1. Sr-doped polar orthorhombic HfO2 (Pca2₁) with Sr on 3.12% of cation sites and charge-compensating vacancies on 1.56% of O sites, film orientation (001), biaxial strain -3%, one Hf31SrO63 SQS, switching path: uniform, polar ↔ spacer layer swap: r²SCAN+rVV10 mean travel of the anions relative to the cations 0.580 Å, effective charge of an anion over its travel -2.05 e
2. Mo(CO)6/H(1 ML, fcc)/Co(0001), molecular adsorption, coverage 1.19 nm⁻²: r²SCAN+rVV10 shortest nonbonded distance from adsorbate O to surface Co 3.47 Å
3. SiO2 (amorphous, surface OH: 4.1 nm⁻²), gain peak (mostly the Si-O stretch of O bonded to two Si) in the infrared difference spectrum (after less before, reacting groups only, field normal to the surface, 20 cm-1 line width) of the step O-H* + SiH3(NiPr2) → O-SiH3* + HNiPr2, cell area 1.5 nm²: r²SCAN+rVV10 (remark: not checked against measurements; one small patch, and a learned potential made the glass; the product may have lower forms) infrared intensity gained (per cell, as that of one line of the same height) 120 km/mol
4. 4H-silicon carbide, O-on-C substitution next to a C monovacancy, 4H polytype, charge -1, spin 1/2, on the hexagonal site of C and the quasi-cubic site of C, about Cs symmetry, nucleus: Si with 3 C at 1.90 to 1.97 Å and 1 Si at 2.42 Å, 2.42 Å from the atom with the most spin, mean of 2 alike: PBEsol on HSE06 geometries net spin on the atom (in its Voronoi cell) 0.097 electrons
5. amorphous InZnO_x (In/Zn = 1/1), O atom (bonded to 1 In and 3 Zn; 2.42 Å from the defect) at interstitial H (charge +1; as a hydroxyl; nearest metals Zn at 2.3 Å, Zn at 2.5 Å, In at 2.6 Å, Zn at 2.9 Å and In at 2.9 Å): HSE06 on r²SCAN geometries (remark: such values missed their lab check; a learned potential made the glass) quadrupole coupling C_Q of ¹⁷O 1.30 MHz
6. Cl_O in the TiN(001)/m-ZrO2(010)/TiN(001) stack, 2.3 Å from the outermost atomic plane of the electrode at interface 1, coordinated by 1 Ti and 2 Zr, 9.2×10¹³ cm⁻²: LAK (remark: one site in one model; includes another atom's leaving its site) number of Bader electrons that the electrode gains from the defect 0.39, Bader charge of the Cl atom -0.75 e
7. alpha-Al2O3 in R-3c, Sb on Al's site, charge -1, spin 1/2, about C3 symmetry, nucleus: Al with 6 O at 1.90 to 1.94 Å, 3.13 Å from the atom with the most spin: DFT-HSE06 (remark: the isotropic part lacks core polarization) principal ²⁷Al hyperfine value (smallest in size) -3.53 MHz, principal ²⁷Al hyperfine value (middle in size) -5.09 MHz, principal ²⁷Al hyperfine value (largest in size) -5.09 MHz
8. wurtzite AlN in P63mc, Pd on Al's site, in its lowest form at each charge: DD-r²SCAN (remark: not checked against measurements) relaxation volume (charge -1, Fermi level at the valence band top) 8.6 Å³, relaxation volume (charge -1, Fermi level at the conduction band bottom) 1.6 Å³, slope of the formation energy with tensile biaxial strain in the (001) plane (charge -1, Fermi level at the valence band top) -305 meV/%, slope of the formation energy with tensile strain under uniaxial stress along [100] (charge -1, Fermi level at the valence band top, minimum over orientations) -122 meV/%, slope of the formation energy with tensile strain under uniaxial stress along [100] (charge -1, Fermi level at the valence band top, maximum over orientations) -102 meV/%
9. amorphous In2O3, O atom (bonded to 3 In; 3.88 Å from the defect) at an O vacancy (charge +2; the missing O was bonded to 3 In; nearest metals In at 2.5 Å, In at 2.9 Å, In at 3.2 Å, In at 3.6 Å and In at 3.8 Å): DFT-r2SCAN (remark: not checked against measurements; a learned potential made the glass; includes a lasting rearrangement of the glass; without the cell's charged background, about 0.2 eV higher per unit of positive charge; with the core hole its sign may differ) initial-state O 1s binding-energy shift (relative to its element's mean in the defect-free film) -0.35 eV, initial-state O 1s binding-energy shift (relative to the same atom without the defect) -0.34 eV
10. amorphous Ta2O5 with 4.7 OH per 100 Å² of surface, MoCl5 adsorbed on a full inhibitor layer of aniline (bound by aniline + OH* → C6H6N* + H2O; 3.9 per nm²), 1.27 nm² supercell: optB88-vdW//r²SCAN+rVV10 (remark: not checked against measurements; its electronic state is in doubt; one patch of a glass that a learned potential made; the adsorbed precursor is ionized, so this holds only at about one per cell; the slab has a lower form) molecular adsorption energy (negative if bound) -0.96 eV
11. CoCp adsorbed on Si-terminated CoSi2(111) precovered with 2.0 Co(Cp) per nm², 1.49 nm² cell: rev-vdW-DF2 shortest bond from adsorbate Co to surface Si 2.50 Å, shortest bond from adsorbate Co to surface Co 2.73 Å, Co-C bond length within the adsorbate 2.09 Å, C-C bond length within the adsorbate 1.43 Å
12. Si3Ge (P-4m2) with Sb on 0.694% of the Si sites (2.5×10²⁰ cm⁻³), ordered alloy, periodic array of neutral dopants, site beside 2 Si and 2 Ge, at the undoped r2SCAN lattice, site symmetry mm2, no spin-orbit coupling: DFT-r2SCAN (remark: not checked against measurements) calculated band gap of the undoped host 0.553 eV
13. gas-phase dissociative ionization e⁻ + Mo(C4H6) → Mo + 1,3-C4H6⁺ + 2 e⁻, ligand: butadiene: PBE0-D3(BJ)//ωB97X-D3(BJ) (remark: not checked against measurements; a ground state's spin is unsure) thermochemical threshold energy at 0 K 9.86 eV
14. single gas-phase pair of neutral V and Cr atoms, head-on approach along the lowest potential curve found, at the stated c.m. energy: scalar-relativistic PBE0 (remark: not checked against measurements) distance of closest approach (at 1000 eV) 0.504 Å, distance of closest approach (at 3000 eV) 0.3378 Å
15. wurtzite AlN with Y on 33.3% of the cation sites, (0001) film at +3% biaxial strain, one quasi-random Al32Y16N48 cell, single domain: DFT (LDA) (remark: not checked against measurements) elastic constant C11 234 GPa, elastic constant C12 119 GPa, elastic constant C13 117 GPa, elastic constant C33 189 GPa, elastic constant C44 94 GPa
16. gas-phase proton-transfer reaction RhCl3 + HCOOH → Rh(HCOO)Cl2 + HCl: PBE0-D3(BJ)//ωB97X-D3(BJ) (remark: the same calculation in ωB97M-V missed its lab check on activation energies; the saddle lies below the separated products; a ground state's spin is unsure) activation enthalpy at 298 K (from separated reactants, triplet path) -22.1 kJ/mol